DFT results

r2SCAN predicts that the 121Sb Mössbauer spectrum of LaAu2Sb in Pmmn has a Sb isomer shift relative to InSb of -0.52 mm/s, a quadrupole coupling eQV_zz at the Sb site of -5.37 mm/s, an antimony electric field gradient (Vzz) of 12.2 ×10²¹ V/m² and an EFG asymmetry parameter η at the Sb site of 0.38.

r2SCAN+rVV10 gives GaMgBa3 in Cmcm, #63 a reflectance at 450 nm of 54 %, a reflectance at 550 nm of 61 %, a reflectance at 633 nm of 55 % and a reflectance at 650 nm of 58 %.

r2SCAN gives SrCaGa2N2 in P4mm an incompressibility of 73 GPa.

r2SCAN gives PtTi2Ge2 in C2/m, #12 a Ti 3d orbital occupancy per atom of 2.9, a normalized first moment of the occupied Ti 3d projected density of states about EF of -1.90 eV, a Pt 5d orbital occupancy per atom of 8.9, a normalized first moment of the occupied Pt 5d projected density of states about EF of -4.61 eV, a Ge 4s orbital occupancy per atom of 1.4 and a normalized first moment of the occupied Ge 4s projected density of states about EF of -9.69 eV.

r2SCAN+rVV10 predicts that Bi2AuRb3 in C2/c, #15 has a Bi 6p orbital occupancy per atom of 4.0 and a DOS-weighted average of E − E_VBM over occupied Bi 6p states of -1.71 eV.

r2SCAN predicts that Al2Zn3Y3 in Cmcm, #63 (remark: metallic, and in good metals electrons carry most of the heat) has a B/G of 1.76, a longitudinal sound velocity of 5.05 km/s, a transverse elastic wave velocity vt of 2.87 km/s, a Debye velocity of 3.19 km/s, a Debye temperature (ΘD) of 343 K and a κL,min of 0.78 W/m·K.

r2SCAN gives Sn2InBa8 in C2/m, #12 a size of the spin moment per indium atom with spin-orbit interaction included of 0.26 Bohr magnetons.

r2SCAN with spin–orbit coupling predicts that BiPSe4 in C2/c, #15 has a r2SCAN+SOC band gap of 0.69 eV.

r2SCAN gives Pt10LaCa in Pmmm, #47 a reflectance at 450 nm of 59 %, a reflectance at 550 nm of 64 %, a reflectance at 633 nm of 65 % and a reflectance at 650 nm of 65 %.

r2SCAN predicts that Mo4W2Nb2Ta in C2/m, #12 has an average QTAIM charge of Ta of 0.35 e, an average QTAIM charge of Nb of 0.43 e, an average QTAIM charge of W of -0.32 e and an average QTAIM charge of Mo of -0.14 e.

r2SCAN+rVV10 predicts that PtAgCsBr6 in P312, #149 has a cell volume per atom of 36.7 A^3/atom.

r2SCAN gives Na4(O2)3 in Cc a net magnetization of 0.10 Bohr magnetons per atom.